Computed values

| crystal | symmetry | theory | direct absorption edge (α = 1 μm⁻¹) [eV] | computed optical absorption onset relative to E$_{g}$ [eV] | direct absorption edge (α = 10 μm⁻¹) [eV] | direct optical absorption coefficient α at λ = 589 nm [per μm] | limiting efficiency of a 0.5-micrometre-thick solar cell based on the direct absorption spectrum [%] |
|---|---|---|---|---|---|---|---|
| C$_{12}$H$_{10}$Cl$_{3}$NO$_{3}$S | P2$_{1}$/m, no. 11 | r2SCAN+rVV10 shifted to the HSE06 gap | 4.92 | 0.11 | 5.01 | 0.00 | 0.0 |